Computed values

Q: What does r2SCAN+rVV10 give for a surface O atom (bonded to Ir, and to Si of the adsorbate; 0.8 Å above the adsorbate-free surface's top heavy atom) beside intact adsorbed SiCl2 on O-covered Ir(111) (0.25 ML, fcc sites, 2×2) (coverage 0.98 per nm²) (remark: a bond of the surface opens)?
A: The d(O–Ir) is 2.05 angstrom and the interatomic distance of the O-Si bond (substrate to adsorbate) is 1.62 angstrom.